Computed values

rhombohedral Ag₂Al₄Cu (R3m), -3% (0001) biaxial strain, out-of-plane dimension fixed by DFT-HSE06 (remark: doubtful) → density of states within about 0.2 eV of the Fermi energy 0.239 states/eV per atom
monoclinic AlCuPt₂ (P2/m) by DFT-r2SCAN → mass density 14.07 g/cm3, average nearest-neighbor distance ⟨d_NN⟩ 2.611 Å, cell length a 4.392 Å, b 2.876 Å, lattice constant c 4.813 Å, conventional unit cell angle β 111.0 degrees
tetragonal BaCd₆Zn (P4/mmm) by DFT-r2SCAN → density of states within about 0.2 eV of the Fermi energy 0.438 states/eV per atom
orthorhombic Hg₂MgTe₃ (Imm2) by LMBJ → m_e* 0.10 m₀